Calculated properties

* F substituting for the O of an O dangling bond backed by a single Hf, near the a-HfO2/monolayer MoS2 interface, d_int = 2.0 Å (in a-HfO2, from interface #1): HISS (remark: one site in one model; shallow levels aren't counted) stable charge state q for all Fermi levels in the gap of the MoS2 monolayer 0.00 e
* argutite (germania), Os dopant on a Ge site (OsGe), charge +1, spin 3/2, about D2h symmetry, nucleus: O with 3 Ge at 1.88 to 1.90 Å, 3.92 Å from the atom with the most spin, mean of 8 alike: HSE06 (remark: the ground state is unsure) Fermi contact hyperfine coupling a_iso of ¹⁷O -0.68 MHz, electron–nuclear dipolar coupling constant T for ¹⁷O (A∥ = A_iso + 2T) -0.34 MHz, electric quadrupole interaction constant eQV_zz/h of O-17 8.01 MHz, quadrupole asymmetry parameter 0.11, spin density integrated over the atom's Voronoi cell 0.004 electrons, Np↑ − Np↓ in the atom's PAW sphere 0.003 electrons
* gas-phase formation of Ta(NH2)2I3 and HI from Ta(NH2)I4 and NH3 by protonolysis: CCSD(T)//ωB97X-D3(BJ) (remark: the same calculation in ωB97M-V missed its lab check on activation energies; its basis overbinds saddles with such heavy atoms, so the barrier is probably too low) relative enthalpy ΔH of the singlet TS in step 1 of 2 at 298 K (separated reactants as zero) 9.8 kJ/mol
* bare m-HfO2(-111) surface, C atom (bonded to H and 2 C; one of 4 alike) of intact adsorbed benzotriazole, adsorbed at a surface density of 0.76 × 10¹⁴ per cm²: r2SCAN on r2SCAN+rVV10 geometries (remark: at best metastable, as a reacted form is lower; less sure, as electrons probably drifted into a level that the hole pulls down) atoms-in-molecules (AIM) charge on C with the core vacancy present and its charge counted -1.24 e, gain in QTAIM electron population of the adsorbate due to the core hole (exaggerates the charge transfer) 0.16
* OH-terminated amorphous Al2O3 (7.2 OH nm⁻²), band of the Al-O stretch of OH bonded to Al and Hf (one mode per cell) at the reacting site after the step O-H* + HfCl4 → O-HfCl3* + HCl, 1.1 nm² supercell: r2SCAN+rVV10 (remark: one small patch, and a learned potential made the glass; other bonds also changed, which the equation doesn't show; the product may have lower forms) mean bond distance of the stretching bonds 1.818 angstrom, longitudinal Cartesian force constant between the bonded atoms 10.9 eV/Å², band composition (share of the assigned motion) 75 %
* luzonite-type AlGa3As4, Er dopant on a Ga site (ErGa), atomically ordered alloy: DD-RSH-CAM stable dopant charge state q (the only one) 0.00 e
* W [Pm-3n], A15 structure, in tension along [100], other stresses relaxed: r2SCAN (remark: past the first instability in r2SCAN) transverse strain perpendicular to the loading direction and to [010] at 15% tensile strain -2.9 %, transverse strain perpendicular to the loading direction and to [010] at 17.5% tensile strain -3.3 %, transverse strain perpendicular to the loading direction and to [010] at 20% tensile strain -3.7 %, transverse strain perpendicular to the loading direction and to [010] at 22.5% tensile strain -4.1 %, transverse strain perpendicular to the loading direction and to [010] at 25% tensile strain -4.4 %, transverse strain perpendicular to the loading direction and to [010] at 27.5% tensile strain -4.8 %
* elementary step SiI2OH* → SiIOH* + I* on Si-terminated MoSi2(10-11) (hexagonal phase): rev-vdW-DF2 (remark: the barrier may be too low, as DFT didn't follow the whole path) Si-I bond length in the transition state (breaking bond) 3.37 angstrom, magnitude of the imaginary frequency at the transition state in the rigid-slab approximation 47 1/cm, net adsorbate charge at the transition state from Bader analysis -0.61 e, change in forward activation energy on including zero-point energy -0.02 eV
* a-InGaZnO (In:Ga:Zn = 1:3:2), O atom (bonded to 1 In and 2 Ga; 2.94 Å from the defect) (the higher in coupling of 2 such) at interstitial H (charge -1; as H on metal; nearest metals Ga at 1.8 Å, In at 1.9 Å, Ga at 3.1 Å, Ga at 3.3 Å and Ga at 3.3 Å): HSE06 on r2SCAN geometries (remark: such values missed their lab check; a learned potential made the glass; usually not the lowest form at this charge; includes a lasting rearrangement of the glass) NQCC C_Q for ¹⁷O 5.79 MHz
* bare Ge(100), with buckled dimers (p(2×2)), surface Ge atom (bonded to 3 Ge, and to Hf of the adsorbate; 0.2 Å below the adsorbate-free surface's top heavy atom; one of 2 alike) beside intact adsorbed Hf(NMe2)4, coverage 0.78 per nm²: r2SCAN+rVV10 length of the shortest germanium–germanium bond 2.47 angstrom, max. Ge-Ge bond distance 2.53 angstrom, surface–adsorbate Ge–Hf bond length 3.12 angstrom
* gaseous AsHEt, name: ethylhydridoarsenic: binary-encounter-Bethe (BEB) theory on G0W0 levels//ωB97X-D3(BJ) (remark: not checked against measurements) electron energy at the ionization cross section maximum 64 eV
* a-InGaZnO (In:Ga:Zn = 3:1:1), In atom (bonded to 6 O; 3.47 Å from the defect) at interstitial H (charge -1; as H on metal; nearest metals Zn at 1.6 Å, In at 1.9 Å, In at 3.0 Å, In at 3.4 Å and In at 3.5 Å): r2SCAN (remark: such values missed their lab check, which had only other elements; a learned potential made the glass; usually not the lowest form at this charge) ¹¹⁵In C_Q -140 MHz, η (EFG) 0.48
* hydroxylated α-cristobalite SiO2(101) with 4.9 single silanols per nm², etch step (*NH)(*O)2SiF + HF(g) + NH3(g) → (*O)2SiF2···*NH2 + NH3(g) (HF adding across the Si-N back bond, with NH3 as the proton's relay; NH in place of one of the site's O neighbours), surface unit cell of 1.63 nm²: ωB97M-V//r2SCAN+rVV10 (remark: r2SCAN+rVV10 missed its lab check on barriers; a higher saddle may lie on the way; the saddle covers only a later part of the step) reaction barrier with respect to the adsorbed reactant 0.55 eV, transition-state energy relative to the separated reactants -0.82 eV, effective activation energy Ea,eff (largest uphill climb from any state to a later one, desorption included) 0.87 eV
* indium gallium zinc oxide [R3m, no. 160], Ce dopant on an In site (CeIn), ordered cell, q = +1, no phonon-electron scattering, n_def = 1e20 cm⁻³, isotropic average: r2SCAN + T-matrix and Boltzmann transport (remark: this method missed its lab check on dopants that give free carriers; the defect's scattering is probably a little low; the real, disordered material conducts heat much less well) 300 K lattice thermal conductivity with phonon MFPs boundary-limited to 20 nm 5.37 W/mK, 300 K lattice thermal conductivity with phonon MFPs boundary-limited to 100 nm 9.42 W/mK, 300 K lattice thermal conductivity with phonon MFPs boundary-limited to 1000 nm 15.7 W/mK
* O vacancy with added H near the amorphous HfO2/amorphous Al2O3 interface, d_int = 0.1 Å (in a-Al2O3, from interface #1): r2SCAN (remark: one site in one model; a metastable level in HSE06; the passivant doesn't stay bonded at the defect; a nearby site is lower; a lower state of another sort isn't counted; includes a wider rearrangement of the stack; the same calculation in HSE06 missed its lab check) trap energy ET − EV for the +2/+1 transition, with respect to the a-HfO2 valence band 1.12 eV
* P substituting for Si at the Σ9 (221)[1-10] symmetric tilt grain boundary in fluorite CoSi2, 2.36 solute atoms per nm²: r2SCAN min. P-Co interatomic distance, d_min 2.16 angstrom, min. P-Si interatomic distance, d_min 2.26 angstrom, Bader charge of the P solute -0.70 e, increase in normal expansion over the pure, solute-free grain boundary -0.02 angstrom